Simulation summary

r²SCAN gives a sulfur atom occupying an oxygen lattice site (site 4 of 6) in Ca₂LaRuO₆ [Pc] (1/24 substitution) (remark: not the ground state) a unit cell dimension a of 5.628 Å, a unit-cell edge length b of 5.950 Å, a c-axis length of 9.887 Å, a d_avg (doped site to nearest atom) of 2.289 Å and a relative variation of the volume per atom of 2.613 %. r²SCAN predicts that Al₂NAs [Pmn2₁] has a unit cell dimension a of 3.481 Å, a unit-cell edge length b of 6.331 Å, a c-axis length of 5.606 Å, a volumetric mass density of 3.841 g/cm3, an average nearest-neighbour interatomic distance of 2.038 Å and a mean nearest-neighbour (NN) distance of arsenic for a coordination number of 4 of 2.384 Å. GGA-PBEsol predicts that a lead atom occupying a thallium lattice site in AgCuTl₂Cl₆ [I4/mmm] (1/8 substitution) has a unit cell dimension a of 6.880 Å, a c-axis length of 9.757 Å, a mean distance between the dopant and its 12 nearest neighbours of 3.303 Å and a relative variation of the volume per atom of 0.158 %. HSE gives an iodine atom occupying a chlorine lattice site in Sr₂HFCl₂ [P-4m2] (1/16 substitution) a unit cell dimension a of 4.151 Å, a c-axis length of 7.054 Å, a mean distance between the dopant and its 9 nearest neighbours of 3.305 Å and a relative variation of the volume per atom of 2.066 %. r²SCAN gives InGa₂As₂Sb [Imm2] a unit cell dimension a of 4.200 Å, a unit-cell edge length b of 12.70 Å, a c-axis length of 5.967 Å, a volumetric mass density of 5.485 g/cm3, an average nearest-neighbour interatomic distance of 2.523 Å and a minimum distance between any two atoms of 2.461 Å. r²SCAN predicts that a lanthanum atom occupying a vanadium lattice site in L12 VRh₃ (1/8 substitution) has a unit cell dimension a of 3.816 Å, a mean distance between the dopant and its 12 nearest neighbours of 2.837 Å and a relative variation of the volume per atom of 3.435 %. r²SCAN+D3(BJ) predicts that Hf2ZrS4Se2 [P3m1] has a unit cell dimension a of 3.683 Å and a c-axis length of 17.95 Å. r²SCAN gives Cu substituting for Ni in TiNiSb [F-43m] (1 in 8) a unit cell dimension a of 5.926 Å, a mean distance between the dopant and its 8 nearest neighbours of 2.599 Å and a relative variation of the volume per atom of 0.769 %. r²SCAN predicts that a gallium atom occupying a niobium lattice site in cubic double perovskite strontium aluminum niobate (1/4 substitution) has a unit cell dimension a of 7.771 Å, a mean distance between the dopant and its 6 nearest neighbours of 1.985 Å and a relative variation of the volume per atom of -0.629 %. HSE gives Y substituting for In in In2Si2O7 [C2/m] (1 in 8) a unit cell dimension a of 6.665 Å, a unit-cell edge length b of 8.676 Å, a c-axis length of 4.714 Å, a mean distance between the dopant and its 6 nearest neighbours of 2.266 Å and a relative variation of the volume per atom of 0.929 %. r²SCAN predicts that a manganese atom occupying a rhodium lattice site in WMoIrRh [Pmmm] (1/8 substitution) has a unit cell dimension a of 3.865 Å, a unit-cell edge length b of 3.887 Å, a c-axis length of 3.907 Å, a mean distance between the dopant and its 12 nearest neighbours of 2.745 Å and a relative variation of the volume per atom of -0.067 %. r²SCAN predicts that In₄Al₄As₃Sb₅ [Cm] has a unit cell dimension a of 12.35 Å, a unit-cell edge length b of 8.752 Å and a c-axis length of 8.738 Å.